Simulation summary

Formula & Functional & Remark & Push-out rate per path for descending the step at 25 °C [s⁻¹] & Push-out rate per path for descending the step at 100 °C [s⁻¹] & Push-out rate per path for descending the step at 250 °C [s⁻¹] & Push-out rate per path for descending the step at 400 °C [s⁻¹] \\
\hline
one adsorbed Ir atom at an A-type step (square microfacet) of Ir(111) with an alternating Ir–Ru step edge & transition-state theory on PBEsol & the same calculation in r2SCAN+rVV10 missed its lab check on barriers; the added element's arrangement is assumed; the prefactor is assumed, and may be tenfold off & 6.5e+06 & 8.9e+07 & 1.8e+09 & 9.2e+09 \\